Calculated properties

We ran HSE06 on a Si dangling bond (backed by two Si and one Ge) near the interface of SiO2 on Si0.75Ge0.25(110) strained to Si (0.9 Å into the Si0.75Ge0.25 from interface 2) (remark: one site in one model; this method failed its lab check on Si and SiC) and found that its transition level above valence band of Si0.75Ge0.25 (0/-1) is 0.89 eV, its transition level below conduction band of Si0.75Ge0.25 (0/-1) is 0.00 eV, its transition level above valence band of amorphous SiO2 (0/-1) is 4.76 eV and its transition level below conduction band of amorphous SiO2 (0/-1) is 2.71 eV. We ran HISS on a Si vacancy near the interface of HfO2/SiO2 on Si0.75Ge0.25(001) strained to Si (7.3 Å into the Si0.75Ge0.25 from interface 1, the upper (001) face of Si0.75Ge0.25 against SiO2, at a site bonded to 2 Ge + 2 Si) (remark: one site in one model; one charge is only metastable; a nearby site is lower; a lower state of another sort isn't counted; not converged with the cell's size; the same calculation in HSE06 missed its lab check) and found that its transition level above valence band of Si0.75Ge0.25 (+2/+1) is -0.25 eV.